ZrTeSe [P1], P1 order with 67% unlike pairs
functional: HSE06
theoretical band gap: 0.00 eV

Mg6MnAs2 [P-62m], P-62m order with 50% unlike pairs
functional: mBEEF
theoretical band gap: 0.00 eV

Co5AlCu [I4mm], +1.6% biaxial strain in the (001) plane
functional: HSE06
remark: doubtful: the cell isn't fully relaxed
theoretical band gap: 0.00 eV

Ge3Se2S [Amm2], +1.6% biaxial strain in the (001) plane, other dimensions held
functional: rev-vdW-DF2
theoretical band gap: 0.00 eV

ZrCu2Sn [P6_3/mmc], ε_biax = -2.4% in the (0001) plane
functional: HSE06
theoretical band gap: 0.00 eV

LiPbCoH6 [P3m1]
functional: PBEsol
theoretical band gap: 1.63 eV

Y4Pt4GaSn [P4/mbm]
functional: OFR2
theoretical band gap: 0.00 eV

LaSc2Si4 [Immm], ε_biax = -1.5% in the (001) plane
functional: SG4
theoretical band gap: 0.00 eV